Computed values

## Al2S2ClBr [Cm], substitutional Te impurity at the S site (site 2 of 2), substituted fraction x = 1/12
r2SCAN+D3(BJ) results
length of lattice vector a: 14.07 Å
b-axis length: 3.700 Å
c: 6.650 Å
average nearest-neighbor distance at the 3-coordinate dopant site: 2.616 Å
ΔV/V (per-atom volumes): 2.893 %

## HfZr2S3Te3 [P1], substitutional Se impurity at the S site (next to 2 Hf and 1 Zr), substituted fraction x = 1/12
rVV10 results
length of lattice vector a: 3.821 Å
b-axis length: 6.528 Å
c: 10.15 Å
average nearest-neighbor distance at the 3-coordinate dopant site: 2.704 Å
ΔV/V (per-atom volumes): 0.380 %